DFT results

formula, system, theory, remark, initial-state ΔBE(O 1s) vs. the O mean in the defect-free film [eV], initial-state oxygen 1s core-electron binding energy minus that of the same atom without the defect [eV]
amorphous In-Ga-Zn oxide (In:Ga:Zn = 3:2:1), "O atom (bonded to 2 In and 1 Ga; 2.88 Å from the defect) at an O vacancy holding one H (charge +1; as H on metal; the missing O was bonded to 2 In and 1 Ga; nearest metals Ga at 1.8 Å, In at 2.2 Å, In at 2.3 Å, In at 3.6 Å and Ga at 3.7 Å)", DFT-r2SCAN, "not checked against measurements; a learned potential made the glass; without the cell's charged background, about 0.2 eV higher per unit of positive charge; with the core hole its sign may differ", -0.47, 0.33
amorphous gallium zinc oxide with an atomic Ga:Zn ratio of 1:2, "O atom (bonded to 3 Ga; 2.31 Å from the defect) at an O vacancy (charge 0; the missing O was bonded to 2 Ga and 1 Zn; nearest metals Zn at 1.5 Å, Ga at 1.9 Å, Ga at 2.4 Å, Ga at 2.9 Å and Zn at 3.2 Å)", DFT-r2SCAN, not checked against measurements; a learned potential made the glass; includes a lasting rearrangement of the glass; with the core hole its sign may differ, 0.78, 0.69
"In-Ga-Zn oxide (amorphous, 1:4:1 metal atomic ratio)", "O atom (bonded to 1 In and 2 Ga; 2.61 Å from the defect) at an O vacancy with one H 2.6 Å away (charge -1; as H on metal; the missing O was bonded to 1 In and 2 Ga; the metals nearest to the vacant site are Ga at 1.4 Å, In at 1.9 Å, Ga at 2.1 Å, Zn at 3.1 Å and Ga at 3.4 Å)", DFT-r2SCAN, "not checked against measurements; a learned potential made the glass; metals trap two of the electrons, and in HSE06 such forms are almost never as stable as charge +1; without the cell's charged background, about 0.2 eV higher per unit of positive charge; with the core hole its sign may differ", -0.32, -0.08
amorphous indium gallium oxide with an atomic In:Ga ratio of 1:1, "O atom (bonded to 3 In; 3.92 Å from the defect) at interstitial H (charge -1; as a hydroxyl; nearest metals Ga at 2.5 Å, In at 2.5 Å, In at 2.7 Å, In at 2.7 Å and In at 2.8 Å)", DFT-r2SCAN, "not checked against measurements; a learned potential made the glass; it may ionize in a larger cell; metals trap two of the electrons, and in HSE06 such forms are almost never as stable as charge +1; includes a lasting rearrangement of the glass; without the cell's charged background, about 0.2 eV higher per unit of positive charge; with the core hole its sign may differ", 0.03, 0.30
amorphous In-Ga-Zn oxide (In:Ga:Zn = 1:1:2), "O atom (of a hydroxyl; neighbours Zn at 1.98 Å (which has 4 O), In at 2.27 Å (5 O), In at 2.31 Å (5 O); H at 0.988 Å; 0.99 Å from the defect) at two interstitial H from a split H2 (charge 0; as one H on metal and a hydroxyl; the metals nearest to either H are Zn at 1.6 Å, Zn at 2.5 Å, In at 2.6 Å, In at 2.6 Å and In at 2.8 Å)", DFT-r2SCAN, not checked against measurements; a learned potential made the glass; with the core hole its sign may differ, 0.56, 1.42
"In-Ga-Zn oxide (amorphous, 1:3:6 metal atomic ratio)", "O atom (bonded to 1 In and 2 Ga; 3.68 Å from the defect) at interstitial H (charge +1; as a hydroxyl; nearest metals Zn at 2.5 Å, Ga at 2.7 Å, In at 2.8 Å, Zn at 3.0 Å and Zn at 3.1 Å)", DFT-r2SCAN, "not checked against measurements; a learned potential made the glass; without the cell's charged background, about 0.2 eV higher per unit of positive charge; with the core hole its sign may differ", 0.45, 0.08
"In-Ga-Zn oxide (amorphous, 2:3:1 metal atomic ratio)", "O atom (bonded to 2 In, 1 Ga and 1 Zn; 3.68 Å from the defect) at an O vacancy (charge 0; the missing O was bonded to 1 In and 2 Ga; nearest metals In at 1.6 Å, Ga at 1.8 Å, Ga at 2.1 Å, In at 2.9 Å and In at 3.6 Å)", DFT-r2SCAN, not checked against measurements; a learned potential made the glass; with the core hole its sign may differ, -0.41, 0.14
amorphous gallium zinc oxide with an atomic Ga:Zn ratio of 2:1, "O atom (bonded to 3 Ga; 3.26 Å from the defect) at interstitial H (charge -1; as a hydroxyl; nearest metals Ga at 2.4 Å, Ga at 2.6 Å, Ga at 2.8 Å, Ga at 2.9 Å and Ga at 3.1 Å)", DFT-r2SCAN, "not checked against measurements; a learned potential made the glass; metals trap two of the electrons; without the cell's charged background, about 0.2 eV higher per unit of positive charge; with the core hole its sign may differ", 0.25, 0.17
amorphous indium gallium oxide with an atomic In:Ga ratio of 1:2, "O atom (bonded to 3 In and 1 Ga; 3.99 Å from the defect) at interstitial H (charge -1; as a hydroxyl; nearest metals In at 2.5 Å, In at 2.5 Å, Ga at 2.5 Å, Ga at 2.6 Å and In at 2.6 Å)", DFT-r2SCAN, "not checked against measurements; a learned potential made the glass; metals trap two of the electrons, and in HSE06 such forms are almost never as stable as charge +1; without the cell's charged background, about 0.2 eV higher per unit of positive charge; with the core hole its sign may differ", -0.27, -0.13
amorphous Ga-Zn oxide (Ga:Zn = 1:1), "O atom (bonded to 2 Ga and 2 Zn; to 2 Ga and 1 Zn without the defect; 2.99 Å from the defect) at an O vacancy holding one H (charge +1; as H on metal; the missing O was bonded to 2 Ga and 1 Zn; nearest metals Ga at 1.8 Å, Ga at 2.7 Å, Zn at 3.0 Å, Zn at 3.5 Å and Ga at 3.6 Å)", DFT-r2SCAN, "not checked against measurements; a learned potential made the glass; without the cell's charged background, about 0.2 eV higher per unit of positive charge; with the core hole its sign may differ", 0.22, 0.54
amorphous indium zinc oxide with an atomic In:Zn ratio of 5:1, "O atom (bonded to 3 In; 3.88 Å from the defect) at two interstitial H from a split H2 (charge 0; as one H on metal and a hydroxyl; the metals nearest to either H are In at 1.8 Å, Zn at 2.3 Å, Zn at 2.4 Å, In at 2.8 Å and In at 2.8 Å)", DFT-r2SCAN, not checked against measurements; a learned potential made the glass; with the core hole its sign may differ, -0.11, 0.17
amorphous gallium zinc oxide with an atomic Ga:Zn ratio of 1:5, "O atom (bonded to 4 Zn; 3.86 Å from the defect) at an O vacancy holding one H (charge +1; as H on metal; the missing O was bonded to 5 Zn; nearest metals Zn at 2.1 Å, Zn at 2.1 Å, Zn at 2.4 Å, Zn at 2.4 Å and Zn at 2.8 Å)", DFT-r2SCAN, "not checked against measurements; a learned potential made the glass; without the cell's charged background, about 0.2 eV higher per unit of positive charge; with the core hole its sign may differ", -0.76, 0.07
amorphous In-Ga-Zn oxide (In:Ga:Zn = 10:1:1), "O atom (bonded to 4 In; to 3 In without the defect; 3.44 Å from the defect) at an O vacancy holding one H (charge -1; as H on metal; the missing O was bonded to 3 In and 1 Zn; nearest metals In at 2.1 Å, In at 2.1 Å, Zn at 2.2 Å, In at 2.6 Å and Zn at 3.7 Å)", DFT-r2SCAN, "not checked against measurements; a learned potential made the glass; it may ionize in a larger cell; metals trap two of the electrons, and in HSE06 such forms are almost never as stable as charge +1; without the cell's charged background, about 0.2 eV higher per unit of positive charge; with the core hole its sign may differ", 0.28, 0.21
amorphous In-Ga-Zn oxide (In:Ga:Zn = 3:1:1), "O atom (bonded to 3 In; 3.11 Å from the defect) at interstitial H (charge -1; as H on metal; nearest metals Zn at 1.6 Å, In at 2.3 Å, In at 2.6 Å, Zn at 3.7 Å and Ga at 3.7 Å)", DFT-r2SCAN, "not checked against measurements; a learned potential made the glass; usually not the lowest form at this charge; includes a lasting rearrangement of the glass; without the cell's charged background, about 0.2 eV higher per unit of positive charge; with the core hole its sign may differ", -0.53, 0.03
amorphous indium gallium oxide with an atomic In:Ga ratio of 2:1, "O atom (bonded to 1 In and 2 Ga; 2.61 Å from the defect) at an O vacancy (charge +2; the missing O was bonded to 4 In; nearest metals In at 2.2 Å, In at 2.4 Å, In at 2.6 Å, In at 2.7 Å and In at 3.5 Å)", DFT-r2SCAN, "not checked against measurements; a learned potential made the glass; without the cell's charged background, about 0.2 eV higher per unit of positive charge; with the core hole its sign may differ", 0.12, 0.70
low-density amorphous structure of InGaZnO₄ at 4.75 grams per cubic centimetre, "O atom (bonded to 1 In and 2 Zn; 2.04 Å from the defect) at an O vacancy (charge +2; the missing O was bonded to 1 In and 3 Zn; nearest metals Zn at 2.0 Å, Zn at 2.5 Å, In at 2.5 Å, Zn at 2.9 Å and Zn at 3.2 Å)", DFT-r2SCAN, "not checked against measurements; a learned potential made the glass; without the cell's charged background, about 0.2 eV higher per unit of positive charge; with the core hole its sign may differ", 0.13, 0.21